| compound | symmetry | system | method | remark | result |
|---|---|---|---|---|---|
| HCOOH adsorbed at the bare (0001) face of β-Si3N4 | - | associative (non-dissociative) adsorption at 0.67 nm⁻² | rev-vdW-DF2//r2SCAN+rVV10 | not checked against measurements; the surface is metastable, as it has a lower form; at best metastable, as a reacted form is lower in r2SCAN+rVV10 | adsorption energy (negative if bound) -2.55 eV |
| monoclinic HfO2 | P21/c | Tc on Hf's site, charge +2, spin 1/2, about C1 symmetry | r2SCAN on HSE06 geometries | - | net spin on all the Hf atoms 0.02 electrons; net spin on all the O atoms 0.19 electrons; net spin on all the Tc atoms 0.79 electrons |
| AlSb | F-43m | interstitial H at the Sb core of the 30° Shockley partial, Burgers vector 1/6⟨112⟩, line along ⟨110⟩, glide plane (111), core structure: glide set, with its core atoms paired along the line, one defect per 17.5 Å of line | HSE06 on r2SCAN geometries | not checked against measurements; includes the potential of a charged line, which depends on the cell | transition level above the bulk valence band (+1/0, at the core) 0.24 eV; transition level above the bulk valence band (0/-1, at the core) 0.28 eV |
| reaction Pt(CH3)2(CO)2* → Pt(CH2)(CH3)(CO)2* + H* on Si-terminated PtSi(011) (axes b < a < c) precovered with 2.5 H per nm² | - | surface cell area 1.58 nm² | harmonic transition-state theory on rev-vdW-DF2 | this method missed its lab check on clean surfaces' barriers; it may split as it lands; may be too fast, as any rise to the separated fragments isn't counted | log10 of the forward rate constant in s⁻¹ (200 °C) -0.1; log10 of the forward rate constant in s⁻¹ (300 °C) 2.1; log10 of the forward rate constant in s⁻¹ (400 °C) 3.6 |
| amorphous Ga-Zn oxide (Ga:Zn = 1:1) | - | O atom (bonded to 3 Ga at 1.84 to 1.93 Å), defect-free, quenched sample 4 | LAK on r2SCAN geometries | such values missed their lab check; a learned potential made the glass | quadrupole coupling C_Q of ¹⁷O 5.56 MHz |
| clean Pt(111) surface | - | surface Pt atom (bonded to 9 Pt, and to C and Ni of the adsorbate; 0.1 Å above the adsorbate-free surface's top heavy atom) beside the adsorbed product of the step Ni(CO)4 → Ni(CO)3* + CO*, surface concentration Γ = 0.94 nm⁻² | PBEsol ΔSCF on r2SCAN+rVV10 geometries | its lab check passed, but had no case like this; the program warned about the relaxation's electronic state; the product may have lower forms | core-level Pt 4f7/2 binding energy (from the Fermi level, calibrated to one measured line) 71.17 eV; core-level Pt 4f7/2 binding-energy shift (relative to the substrate's own line) 0.11 eV |
| Ge(100) 2×1 with each dimer OH-capped on one atom and H-capped on the other, the OH-capped atoms all on the same side of the row, and 3.1 Cl per nm² substituted for OH | - | 1.28 nm² surface cell | HSE06//r2SCAN+rVV10 | r2SCAN+rVV10 missed its lab check on level shifts | highest occupied level of the slab's upper half (relative to vacuum) -6.16 eV; lowest unoccupied level of the slab's upper half (relative to vacuum) -4.38 eV |
| reaction Hf(CH3O)(MeCp)(CH3)* → Hf(MeCp)(CH3)* + CH3O* on Si-terminated HfSi(210) (axes b < c < a) | - | - | optB88-vdW//rev-vdW-DF2 | this method puts whole depositions too far uphill | reaction energy (each species adsorbed separately) 0.64 eV |
| reaction Al(iPr-amd)Cl* → Al(iPr-amd)* + Cl* on Al-terminated Ni2Al3(10-11) | - | iPr-amd: N,N'-diisopropylacetamidinate | harmonic transition-state theory on r2SCAN+rVV10//rev-vdW-DF2 | the same calculation in rev-vdW-DF2 missed its lab check on barriers | log10 of the forward rate constant in s⁻¹ (200 °C) 2.0; log10 of the forward rate constant in s⁻¹ (300 °C) 4.1; log10 of the forward rate constant in s⁻¹ (400 °C) 5.6; log10 of the backward rate constant in s⁻¹ (300 °C, per site at unit coverages) 6.5 |
| rearranged OH-terminated amorphous Ta2O5 after adsorption of 1.6 HCl/nm² | - | 1.27 nm² surface cell | r2SCAN+rVV10 | one patch of a glass that a learned potential made; the starting surface has a lower form | shift of the vacuum level from the unmodified surface (against the potential deep in the slab) 0.78 eV |
| cubic BAs | - | Ni substituting for B (NiB), spin-polarized, total moment 3 μB at charge state 0 and 2 μB at charge state -1 | HISS | such barriers missed their lab check, and real ones can be far lower | Marcus capture barrier (hole capture at charge -1) 0.28 eV |
| diamond cubic Si | Fd-3m | Pt on Si's site next to S on Si's site, net spin 1 μB at charge +1 and 2 μB at charge 0 | DD-r2SCAN | the spin is unsure; from an extrapolated curve; such barriers missed their lab check, and real ones can be far lower | classical capture barrier from the configuration-coordinate curves (hole capture at charge 0) 0.60 eV |
| Ru | P63/mmc | Co solute atom at the (0001) surface, unreconstructed vicinal (01-19) surface with alternating A and B steps, mean terrace width 10.5 Å, Co substituting for an edge Ru atom of the close-packed B step (triangular microfacet), one Co per 8.1 Å of step length | PBEsol | converged only to about 0.04 eV | change in the work function from the clean surface's 0.01 eV |
| Cp2WH2/H2O2 thermal ALD of W on W(110) | - | doses: 10 Pa for 2 s then 100 Pa for 10 s, with 5 s purges | a mean-field microkinetic model on r2SCAN+rVV10//rev-vdW-DF2 (worse than guessing on published processes) | this model missed its lab check; the precursor already loosens a ligand as it lands; the model has no sink for the precursor's carbon, so any that stays limits growth; saturation is unsure, as dense layers rebuild the surface; no growth of W, with solid W17O47 favoured; that may be false, as this functional puts deposition too far uphill | net W growth per cycle (100 °C) 0.00 atoms/nm²; net W growth per cycle (200 °C) 0.00 atoms/nm²; net W growth per cycle (300 °C) 0.00 atoms/nm² |
| amorphous In2O3 | - | O atom (bonded to 4 In at 2.08 to 2.33 Å), defect-free, quenched sample 5 | LAK on r2SCAN geometries | such values missed their lab check; a learned potential made the glass | quadrupole coupling C_Q of ¹⁷O 1.85 MHz |
| freestanding (001)-oriented ZrO2 thin film 2 cation layers thick, cut from the ferroelectric orthorhombic Pca2_1 phase | - | top and bottom surfaces each with 2 adsorbed H2O per 27 Å² cell, polar direction c | HSE06 on r2SCAN+rVV10 geometries | the same calculation in r2SCAN+rVV10 missed its lab check; includes the effect of the field from its faces' net charge; it may have no barrier to the lower form; rough, as the bare film leaves this phase; only metastable | energy change from the bare film (per H2O taken up, negative if favorable) -0.953 eV |
| α-cristobalite SiO2(101) with a single-silanol density of 4.9 nm⁻² | - | band of the Si-O stretch of OH bonded to Si (mixed with the bend of OH bonded to Si; the lower in wavenumber of 2 such; one mode per cell) at the reacting site before the step O-HfCl2(OH)* + H2O → O-HfCl(OH)2* + HCl (earlier: HfCl4 binds at O-H and loses Cl as HCl, then H2O replaces the grafted group's Cl with OH, releasing HCl), cell area 1.6 nm² | PBEsol | such values missed their lab check in r2SCAN+rVV10 | harmonic wavenumber 936 cm-1 |
| surface reaction N(CH3)3* → CH3N(CH2)CH3* + H* on aluminum-terminated D023-ZrAl3(110) | - | - | optB88-vdW//rev-vdW-DF2 | not checked against measurements | reaction energy (each species adsorbed separately) -0.21 eV |
| Al-N bond breaking by H3PO4(aq) in AlN modeled as an Al(OH)F(H2O)-NHAl(OH)2(H2O) cluster | - | 3 extra explicit H2O, [etchant] = 1 M, incoming ligand coordinates to the metal first | ωB97M-V/C-PCM//B3LYP-D4 | this method missed its lab check; no saddle was found, so a constrained structure stands in for it; includes the metal's uptake of water; the metal may hold too few waters; forms with a further bridge, which can be much lower, were left out | Gibbs energy of the second transition state relative to the separated reactants (Al-N breaks, 25 °C) -19.2 kJ/mol |
| GaInZnO4 | R3m | As substituting for In (AsIn), ordered approximant, net defect charge +2 e, 1×10²⁶ defects/m³, e-ph scattering omitted | r2SCAN + T-matrix and Boltzmann transport | this method missed its lab check on dopants that give free carriers; the defect's scattering is probably a little low; the real, disordered material conducts heat much less well | mean phonon-defect scattering rate from the force-constant change alone (0.5 THz) 0.022 ns⁻¹; mean phonon-defect scattering rate from the force-constant change alone (1 THz) 0.32 ns⁻¹; mean phonon-defect scattering rate from the force-constant change alone (1.5 THz) 1.6 ns⁻¹; mean phonon-defect scattering rate from the force-constant change alone (2 THz) 4.9 ns⁻¹ |
| gas-phase abstraction SiH(N(CH3)2)3 + F → SiH(N(CH2)(CH3))(N(CH3)2)2 + HF | - | - | PBE0-D3(BJ)//ωB97X-D3(BJ) | - | reaction enthalpy at 298 K -182.8 kJ/mol |
| Si4O5N2 glass | - | reaction Si-N + H2 → Si-H + H-N of one molecule with one Si-N bond, one representative 1.73 Å bond, attacked Si coordinated by 2 O and 2 N, leaving N by 3 Si at 131° and 131° to that bond | r2SCAN+rVV10 | this method missed its lab check on reaction energies; a learned potential made the glass; the attacked bond doesn't fully break | free energy of reaction (each gas at 1 bar, 25 °C) 2.08 eV; free energy of reaction (each gas at 1 bar, 400 °C) 2.59 eV; free energy of reaction (each gas at 1 bar, 900 °C) 3.28 eV |
| the reaction Mo(NH2)(PF3)2* → Mo(NH)(PF3)2* + H* on Mo/N-terminated β-Mo2N(001) | - | - | rev-vdW-DF2 | this method puts whole depositions too far uphill | reaction energy (each species adsorbed separately) 0.00 eV |
| homogeneous gas reaction in which TiBr4 and TiCl4 swap ligands to yield TiBr3Cl and TiBrCl3 | - | - | ωB97M-V//ωB97X-D3(BJ) | not checked against measurements | transition-state enthalpy at 298 K (relative to the separated reactants, singlet path, step 1 of 2) 14.4 kJ/mol |
| stibnite Sb2S3 | Pnma | Sc substituting for Sb (ScSb), substituting at Wyckoff site 4c with 5 S around it at a mean 2.70 Å, best-case growth environment for doping, Sc at -4.75 eV and Sb at 0 eV versus their elemental reservoirs | r2SCAN+rVV10 with HSE06 band edges | not checked against measurements | formation energy with Fermi level at valence band top (charge +2) -0.18 eV; formation energy with Fermi level at valence band top (charge 0) 0.64 eV; formation energy with Fermi level at valence band top (charge -1) 2.15 eV; formation energy with Fermi level at valence band top (charge -2) 3.51 eV; formation energy with Fermi level in mid gap 0.64 eV |
| zinc-blende GaP | F-43m | Pt substituting for Ga (PtGa), spin-polarized, total moment 1 μB at charge state 0 and 0 μB at charge state -1 | HSE06 + one-dimensional multiphonon theory | the spin is unsure; a lower electronic state was found; from an extrapolated curve; other routes probably dominate; such values missed their lab check badly, and real capture can be far faster | direct multiphonon capture cross-section at 300 K (hole capture at charge -1) 6.8e-20 cm²; direct multiphonon capture cross-section at 150 K (hole capture at charge -1) 2.1e-22 cm²; direct multiphonon capture cross-section at 450 K (hole capture at charge -1) 2.3e-18 cm²; direct multiphonon capture coefficient at 300 K (hole capture at charge -1) 9.8e-13 cm³/s; activation energy of the capture cross-section near 300 K (hole capture at charge -1) 0.23 eV |
| Si nitride Si-N bond cleavage by HF2⁻ (SiF3-NHSiH3 cluster, aqueous phase) | - | microsolvated by 6 extra waters, 1 mol/L etchant, associative route | ωB97M-V/SMD//B3LYP-D4 | this method missed its lab check | Gibbs energy of the fourth transition state relative to the separated reactants (Si-F forms, 25 °C) 9.4 kJ/mol; Gibbs energy of the fourth intermediate relative to the separated reactants (adduct, 25 °C) -51.4 kJ/mol; Gibbs energy of the fifth transition state relative to the separated reactants (Si-N breaks and H transfer, 25 °C) -25.0 kJ/mol; Gibbs energy of the product complex relative to the separated reactants (25 °C) -48.1 kJ/mol |
| isolated Pd adatom on the bare TiC(100) surface | - | - | transition-state theory on rev-vdW-DF2 with r2SCAN+rVV10's prefactor | the same calculation in r2SCAN+rVV10 missed its lab check on barriers | rate per path of hopping in the easiest direction (25 °C) 4e+07 s⁻¹; rate per path of hopping in the easiest direction (100 °C) 2.7e+08 s⁻¹; rate per path of hopping in the easiest direction (250 °C) 2.4e+09 s⁻¹; rate per path of hopping in the easiest direction (400 °C) 7.9e+09 s⁻¹ |
| wurtzite GaN | P63mc | Mn-S pair (MnGa–SN), charge +1, Cs symmetry, local vibrational mode: the 2nd highest of 3, in a phonon gap | r2SCAN | its lab check passed, but had no case like this | harmonic wavenumber 399 cm-1; harmonic wavenumber (³⁴S in place of ³²S at the defect's S) 390 cm-1 |
| thermal atomic layer deposition of Cu on Cu(111) with Cu(P(CH3)3)(C5H5) as precursor and H2O as co-reactant | - | doses: 10 Pa for 2 s then 100 Pa for 10 s, with 5 s purges | a mean-field microkinetic model on optB88-vdW//rev-vdW-DF2 (worse than guessing on published processes) | this model missed its lab check; the precursor already loosens a ligand as it lands; the model has no sink for the precursor's carbon, so any that stays limits growth; saturation is unsure, as dense layers rebuild the surface; no growth of Cu; that may be false, as this functional puts deposition too far uphill | net Cu growth per cycle (100 °C) 0.00 atoms/nm²; net Cu growth per cycle (200 °C) 0.00 atoms/nm² |
| amorphous In-Ga-O with In:Ga = 2:1 | - | Ga atom (neighbours O at 1.85, 1.87 and 1.87 Å; H at 1.58 Å; nearest metal Ga at 2.88 Å; 1.58 Å from the defect) at interstitial H (charge -1; as H on metal; nearest metals Ga at 1.6 Å, In at 2.3 Å, In at 2.9 Å, In at 3.5 Å and In at 3.6 Å) | r2SCAN | not checked against measurements; a learned potential made the glass; usually not the lowest form at this charge; includes a lasting rearrangement of the glass; without the cell's charged background, about 0.2 eV higher per unit of positive charge; with the core hole its sign may differ | initial-state Ga 1s binding-energy shift (relative to its element's mean in the defect-free film) -0.07 eV; initial-state Ga 1s binding-energy shift (relative to the same atom without the defect) -0.10 eV |
| initially bare 4H-SiC(11-20) after adsorption of 3.7 I per nm² | - | reaction HI(g) → I(surface) + 1/2 H2(g), 1.07 nm² surface cell | HSE06//r2SCAN+rVV10 | r2SCAN+rVV10 missed its lab check on metals | mean reaction energy (from zero up to this coverage) -1.19 eV |